crystal  system  functional  remark  shortest edge of the pseudocubic cell [Å]  middle edge of the pseudocubic cell [Å]  longest edge of the pseudocubic cell [Å]
P42/nmc-phase Hf0.5Zr0.5O2 whose cation sites are 12.5% Al and whose anion sites are 6.25% F  fully relaxed Hf14Zr14Al4O60F4 supercell, one special quasi-random structure  r2SCAN+rVV10  not checked against measurements; the tetragonal cell is distorted, and is tetragonal only on average  5.023  5.035  5.227
tetragonal (P42/nmc) ZrO2 with Ce on 6.25% of the cation sites  clamped to the polar phase's (111) plane at +2% biaxial strain, in its own lowest orientation, one quasi-random Zr30Ce2O64 cell  r2SCAN+rVV10  not checked against measurements; the tetragonal cell is distorted, and is tetragonal only on average  5.135  5.137  5.277
antipolar ZrO2 (orthorhombic, Pbca, No. 61) with cation-site occupancies of 6.25% Y and 3.12% Ce and a compensating O-site vacancy fraction of 1.56%  fully relaxed Zr29Y2CeO63 supercell, one special quasi-random structure  r²SCAN  -  5.083  5.145  5.287
m-HfO2 (space group P21/c) with substitutional Al at 6.25% and Ti at 3.12% of cation sites plus charge-compensating vacancies at 1.56% of O sites  fully relaxed Hf29Al2TiO63 supercell, one special quasi-random structure  r²SCAN  not checked against measurements  5.102  5.129  5.303
m-ZrO2 (space group P21/c) with substitutional La at 6.25% of cation sites and F at 3.12% of anion sites  fully relaxed Zr30La2O62F2 supercell, one special quasi-random structure  LDA  not checked against measurements  5.132  5.217  5.265
orthorhombic antipolar Hf0.5Zr0.5O2 (space group No. 61, Pbca) containing calcium on 3.12% of its cation sites and charge-balancing oxygen vacancies on 1.56% of its O sites  film constrained in plane to the (111) net of the polar phase, biaxially strained by -2%, own lowest-energy orientation, alloy modeled by one Zr16Hf15CaO63 SQS  LDA  not checked against measurements  4.945  5.007  5.160
tetragonal P42/nmc Hf0.5Zr0.5O2 with La substituting 18.8% of the cation sites and charge-compensating vacancies on 4.69% of the O sites  fully relaxed Hf13Zr13La6O61 supercell, one special quasi-random structure  LDA  not checked against measurements; the tetragonal cell is distorted, and is tetragonal only on average; nearer to cubic than to tetragonal  5.127  5.140  5.150
tetragonal (P42/nmc) Hf0.5Zr0.5O2 with Ba on 3.12% of the cation sites and compensating vacancies on 1.56% of the O sites  clamped to the polar phase's (111) plane at +3% biaxial strain, in its own lowest orientation, one quasi-random Zr16Hf15BaO63 cell  r²SCAN  not checked against measurements; the tetragonal cell is distorted, and is tetragonal only on average  5.167  5.193  5.234
orthorhombic antipolar Hf0.5Zr0.5O2 (space group No. 61, Pbca) containing aluminum on 6.25% of its cation sites and charge-balancing oxygen vacancies on 1.56% of its O sites  film constrained in plane to the (111) net of the polar phase, biaxially strained by -3%, own lowest-energy orientation, alloy modeled by one Hf15Zr15Al2O63 SQS  PBEsol  not checked against measurements  4.949  5.005  5.166
La-doped m-ZrO2 (P21/c), 12.5 cat% La, with 3.12% compensating O vacancies  film constrained in plane to the (001) net of the polar phase, biaxially strained by -2%, own lowest-energy orientation, alloy modeled by one Zr28La4O62 SQS  LDA  not checked against measurements  4.992  5.099  5.406
orthorhombic antipolar Hf0.5Zr0.5O2 (space group No. 61, Pbca) containing bismuth on 12.5% of its cation sites and charge-balancing oxygen vacancies on 3.12% of its O sites  fully relaxed Hf14Zr14Bi4O62 supercell, one special quasi-random structure  LDA  not checked against measurements  5.022  5.089  5.229
tetragonal (P42/nmc) HfO2 with Gd on 6.25% of the cation sites and compensating vacancies on 1.56% of the O sites  clamped to the polar phase's (111) plane at +3% biaxial strain, in its own lowest orientation, one quasi-random Hf30Gd2O63 cell  PBEsol  not checked against measurements; the tetragonal cell is distorted, and is tetragonal only on average  5.119  5.120  5.228
monoclinic (P21/c) ZrO2 with Gd on 3.12% of the cation sites and F on 1.56% of the anion sites  stress-free, one quasi-random Zr31GdO63F cell  LDA  not checked against measurements  5.100  5.189  5.252
antipolar o-HfO2 (Pbca)  epitaxial constraint: polar phase (111), biaxial strain +1%, orientation chosen by lowest energy for this phase  PBEsol  not checked against measurements  5.022  5.063  5.243
ZrO2 in the tetragonal P42/nmc phase with 12.5% lutetium and 12.5% niobium substitution on the cation sublattice  fully relaxed Zr24Lu4Nb4O64 supercell, one special quasi-random structure  HSE06  not checked against measurements  5.091  5.107  5.195
non-polar orthorhombic (Pbcn) HfO2 with V on 6.25% of the cation sites and N on 3.12% of the anion sites  stress-free, one quasi-random Hf30V2O62N2 cell  r²SCAN  not checked against measurements  4.882  5.190  5.731